Simulation summary

When the reaction N-H* + CCTBA → N-Co2(CO)6(C6H10·H)* (with further changes of bonds; CCTBA = dicobalt hexacarbonyl tert-butylacetylene) on a-Si3N4 with 4.3 NH2/nm² and 4.3 NH/nm² (10 Pa gas pressure, 1.16 nm² cell) is calculated with transition-state theory on rev-vdW-DF2//r2SCAN+rVV10 (remark: this method missed its lab check on sticking probabilities; a higher saddle may lie on the way; a lower path may exist; a lower, reacted state exists; its edge-sharing tetrahedra may be unusually reactive; one patch of a glass that a learned potential made; the slab has a lower form; with estimated vibrations), the common logarithm of the forward reaction rate coefficient (per second, from the adsorbed state) at 250 °C is -6.5. We ran transition-state theory on optB88-vdW//r2SCAN+rVV10 on the reaction Ru(tmm)(CO)3 → Ru(tmm)(CO)2* + CO (Ru(tmm)(CO)3 = tricarbonyl(trimethylenemethane)ruthenium) at a full inhibitor layer of phenylphosphonic acid (bound by PhPO3H2 + OH* → PC6H6O3* + H2O; 3.4 per nm²) on amorphous SiO2 with 4.1 OH per nm² (1.45 nm² cell, gas at 10 Pa) (remark: not checked against measurements; from a constrained structure, not a true saddle; one patch of a glass that a learned potential made; the slab has a lower form; with estimated vibrations) and found that its common logarithm of the forward reaction rate coefficient (per second, from the adsorbed state) at 250 °C is -49.0. We ran transition-state theory on r2SCAN+rVV10 on the reaction [C4H9S]* + CCTBA → [C4H9S]Co2(CO)5(C6H10)* + CO (CCTBA = dicobalt hexacarbonyl tert-butylacetylene) at a full inhibitor layer of butanethiol (bound by BuSH → C4H9S* + ½ H2; 5.7 per nm²) on clean ruthenium (0001) surface (10 Pa gas pressure, 1.57 nm² cell) (remark: not checked against measurements; from a constrained structure, not a true saddle; with estimated vibrations) and found that its common logarithm of the forward reaction rate coefficient (per second, from the adsorbed state) at 250 °C is -60.3. We ran transition-state theory on rev-vdW-DF2//r2SCAN+rVV10 on the reaction TiBr4 → TiBr3* + Br* at a full inhibitor layer of aniline (bound by aniline → C6H6N* + ½ H2; 4.5 per nm²), less one molecule per cell, on clean (100)-oriented TiN surface (10 Pa gas pressure, 1.78 nm² cell) (remark: not checked against measurements; from a constrained structure, not a true saddle; the top may be a constrained point on the way into the layer; with estimated vibrations) and found that its common logarithm of the forward reaction rate coefficient (per second, from the adsorbed state) at 400 °C is 8.3. We ran transition-state theory on optB88-vdW//r2SCAN+rVV10 on the reaction Ru(tmm)(CO)3 → Ru(tmm)(CO)2* + CO* (Ru(tmm)(CO)3 = tricarbonyl(trimethylenemethane)ruthenium) at a full inhibitor layer of butylphosphonic acid (bound by BuPO3H2 → PC4H10O3* + ½ H2; 5.4 per nm²) on bare Cu(111) (1.48 nm² cell, gas at 10 Pa) (remark: not checked against measurements; a higher saddle may lie on the way; a surface atom is drawn up, over an unknown barrier; an unconfirmed saddle; the inhibitors move aside, over an unknown barrier; with estimated vibrations) and found that its common logarithm of the forward reaction rate coefficient (per second, from the adsorbed state) at 250 °C is -16.0. We ran transition-state theory on r2SCAN+rVV10 on the reaction [C4H9S]* + Hf(NMe2)4 → NMe2* + [C4H9S]Hf(NMe2)3 (Hf(NMe2)4 = tetrakis(dimethylamido)hafnium) at a full inhibitor layer of butanethiol (bound by BuSH → C4H9S* + H*; 5.1 per nm²), less one molecule per cell, on clean C54-TiSi2(001) surface (10 Pa gas pressure, 1.57 nm² cell) (remark: not checked against measurements; from a constrained structure, not a true saddle; the slab has a lower form; the true top may be higher; with estimated vibrations) and found that its common logarithm of the forward reaction rate coefficient (per second, from the adsorbed state) at 250 °C is -12.0 and its log10 of the probability of reaction per gas-surface collision at 250 °C is -24.5. We ran transition-state theory on HSE06-D3(BJ)//r2SCAN+rVV10 on the reaction O-H* + HfCl4 → O-HfCl3* + HCl at a full inhibitor layer of 1,2,4-triazole (bound by triazole + OH* → C2H2N3* + H2O; 4.2 per nm²) on amorphous HfO2 with 6.7×10¹⁴ OH/cm² (10 Pa gas pressure, 1.19 nm² cell) (remark: not checked against measurements; from a constrained structure, not a true saddle; one patch of a glass that a learned potential made; with estimated vibrations) and found that its common logarithm of the forward reaction rate coefficient (per second, from the adsorbed state) at 250 °C is -13.9. We ran transition-state theory on optB88-vdW//r2SCAN+rVV10 on the reaction HfCp(NMe2)3 → Hf(C5H5)(NMe2)2* + NMe2* (HfCp(NMe2)3 = (cyclopentadienyl)tris(dimethylamido)hafnium) at a full inhibitor layer of hexanethiol (bound by HexSH → C6H13S* + ½ H2; 6.1 per nm²) on clean tungsten (110) surface (10 Pa gas pressure, 1.48 nm² cell) (remark: not checked against measurements; a structure isn't fully relaxed; a surface atom is drawn up, over an unknown barrier; from a constrained structure, not a true saddle; with estimated vibrations) and found that its common logarithm of the forward reaction rate coefficient (per second, from the adsorbed state) at 250 °C is -91.4. We ran transition-state theory on ωB97M-V//r2SCAN+rVV10 on the reaction Si-H* + Ru(dmbd)(CO)3 → Si-Ru(CO)3(dmbd·H)* (Ru(dmbd)(CO)3 = tricarbonyl(2,3-dimethylbutadiene)ruthenium) on dimerized Si(100)-(2×1) slab bearing one NH2 per dimer along one side of the row and one H per dimer along the other (10 Pa gas pressure, 1.18 nm² cell) (remark: r2SCAN+rVV10 missed its lab check on sticking probabilities; the saddle may be that of another motion; with estimated vibrations) and found that its common logarithm of the forward reaction rate coefficient (per second, from the adsorbed state) at 250 °C is -3.9. When the reaction MoF6 → MoF5* + F* at a full inhibitor layer of ethanol (bound by EtOH + OH* → C2H5O* + H2O; 5.4 per nm²), less one molecule per cell, on amorphous Al2O3 with 7.2×10¹⁴ OH/cm² (10 Pa gas pressure, 1.11 nm² cell) is calculated with transition-state theory on optB88-vdW//r2SCAN+rVV10 (remark: not checked against measurements; one patch of a glass that a learned potential made; the inhibitors move aside, over an unknown barrier; the slab has a lower form; with estimated vibrations), the common logarithm of the forward reaction rate coefficient (per second, from the adsorbed state) at 400 °C is 2.4. When the reaction Ru(tmm)(CO)3 → Ru(tmm)(CO)2* + CO* (Ru(tmm)(CO)3 = tricarbonyl(trimethylenemethane)ruthenium) at a full inhibitor layer of butylphosphonic acid (bound by BuPO3H2 → PC4H10O3* + ½ H2; 4.8 per nm²) on clean platinum (111) surface (10 Pa gas pressure, 1.67 nm² cell) is calculated with transition-state theory on rev-vdW-DF2//r2SCAN+rVV10 (remark: not checked against measurements; from a constrained structure, not a true saddle; the inhibitors move aside, over an unknown barrier; with estimated vibrations), the common logarithm of the forward reaction rate coefficient (per second, from the adsorbed state) at 250 °C is -21.2. We ran transition-state theory on rev-vdW-DF2//r2SCAN+rVV10 on the reaction Si-H* + Ru(dmbd)(CO)3 → Si-Ru(CO)3(dmbd·H)* (Ru(dmbd)(CO)3 = tricarbonyl(2,3-dimethylbutadiene)ruthenium) on 4H-SiC(0001) surface with each outermost Si atom capped by a single H (10 Pa gas pressure, 0.98 nm² cell) (remark: this method missed its lab check on sticking probabilities; on the hexagonally stacked one of this polytype's two terraces; with estimated vibrations) and found that its common logarithm of the forward reaction rate coefficient (per second, from the adsorbed state) at 250 °C is -7.5. We ran transition-state theory on optB88-vdW//r2SCAN+rVV10 on the reaction C6H11O* + H2 → C6H12O + H* at a full inhibitor layer of 3-hexyne (bound by hexyne + H* → C6H11*; 2.7 per nm²) on amorphous MoO3, OH coverage 4.1 nm⁻² (native MoOx model) (10 Pa gas pressure, 1.46 nm² cell) (remark: r2SCAN+rVV10 missed its lab check on layers' densities and losses; one patch of a glass that a learned potential made; with estimated vibrations) and found that its common logarithm of the forward reaction rate coefficient (per second, from the adsorbed state) at 250 °C is -10.0. When the reaction Ru(tmm)(CO)3 → C7H5O3Ru* + H* (by C-H scission, and then H2O leaves to the gas; Ru(tmm)(CO)3 = tricarbonyl(trimethylenemethane)ruthenium) at a full inhibitor layer of butylphosphonic acid (bound by BuPO3H2 → PC4H10O3* + H*; 2.8 per nm²) on w-CoO(0001) with a bridging OH density of 5.7 × 10¹⁴ cm⁻² (Co native oxide model) (10 Pa gas pressure, 1.40 nm² cell) is calculated with transition-state theory on rev-vdW-DF2//r2SCAN+rVV10 (remark: not checked against measurements; from a constrained structure, not a true saddle; the highest top is that of the by-product's leaving; this method nearly closes the oxide's gap; with estimated vibrations), the common logarithm of the forward reaction rate coefficient (per second, from the adsorbed state) at 250 °C is -14.6. When the reaction [C4H9S]* + Mo(MeCp)(CO)2(NO) → [C4H9S]Mo(MeCp)(CO)(NO)* + CO (Mo(MeCp)(CO)2(NO) = dicarbonyl(methylcyclopentadienyl)(nitrosyl)molybdenum) at a full inhibitor layer of butanethiol (bound by BuSH → C4H9S* + ½ H2; 5.9 per nm²), less one molecule per cell, on clean molybdenum (110) surface (10 Pa gas pressure, 1.54 nm² cell) is calculated with transition-state theory on optB88-vdW//r2SCAN+rVV10 (remark: not checked against measurements; from a constrained structure, not a true saddle; the top may be a constrained point on the way into the layer; with estimated vibrations), the common logarithm of the forward reaction rate coefficient (per second, from the adsorbed state) at 250 °C is -9.8. We ran transition-state theory on rev-vdW-DF2//r2SCAN+rVV10 on the reaction C5H13O3Si* + H2O → C5H14O3Si + OH* at a full inhibitor layer of trimethoxy(propyl)silane (bound by Si(nPr)(OMe)3 + H* → SiC5H13O2* + CH4O; 2.0 per nm²) on amorphous WO3 with 4.1 OH per nm² (a model of tungsten's native oxide) (1.46 nm² cell, gas at 10 Pa) (remark: r2SCAN+rVV10 missed its lab check on layers' densities and losses; a higher saddle may lie on the way; one patch of a glass that a learned potential made; with estimated vibrations) and found that its common logarithm of the forward reaction rate coefficient (per second, from the adsorbed state) at 250 °C is -1.9. We ran transition-state theory on HSE06-D3(BJ)//r2SCAN+rVV10 on the reaction Ru(EtCp)2 → Ru(EtCp)* + EtCp* (Ru(EtCp)2 = bis(ethylcyclopentadienyl)ruthenium) at a full inhibitor layer of aniline (bound by aniline + OH* → C6H6N* + H2O; 4.9 per nm²) on wurtzite ZnO(0001) surface hydroxylated with 5.6 OH/nm² at bridging sites (10 Pa gas pressure, 1.44 nm² cell) (remark: not checked against measurements; from a constrained structure, not a true saddle; the polar slab has an unscreened field; with estimated vibrations) and found that its common logarithm of the forward reaction rate coefficient (per second, from the adsorbed state) at 250 °C is -83.8. When the reaction RuCp2 → Ru(C5H5)* + C5H5* (RuCp2 = bis(cyclopentadienyl)ruthenium) on Si0.5Ge0.5(100)-(2×1) with the dangling bond of each dimer atom saturated by one H (10 Pa gas pressure, 1.22 nm² cell) is calculated with transition-state theory on optB88-vdW//r2SCAN+rVV10 (remark: r2SCAN+rVV10 missed its lab check on sticking probabilities; a lower path may exist; one random arrangement of the alloy; other bonds change too; the saddle covers only part of the step; with estimated vibrations), the common logarithm of the forward reaction rate coefficient (per second, from the adsorbed state) at 250 °C is -14.1. When the reaction MoO2Cl2 → MoO2Cl2* (in which the surface's Ge-Ge bond parts) on Ge(100)-(2×1), with one H on each dimer atom (1.28 nm² cell, gas at 10 Pa) is calculated with transition-state theory on rev-vdW-DF2//r2SCAN+rVV10 (remark: this method missed its lab check on sticking probabilities; its electronic state is in doubt; with estimated vibrations), the common logarithm of the forward reaction rate coefficient (per second, from the adsorbed state) at 250 °C is 0.1. When the reaction MoOCl3* + H2 → MoHCl3(OH)* on amorphous Ta2O5 at 4.7 OH per nm² with surface O-MoOCl3* formed via O-H* + MoOCl4 → O-MoOCl3* + HCl (10 Pa gas pressure, 1.27 nm² cell) is calculated with transition-state theory on rev-vdW-DF2//r2SCAN+rVV10 (remark: not checked against measurements; one patch of a glass that a learned potential made; the precursor's own reaction is doubtful; the slab has a lower form; with estimated vibrations), the common logarithm of the forward reaction rate coefficient (per second, from the adsorbed state) at 250 °C is -7.4.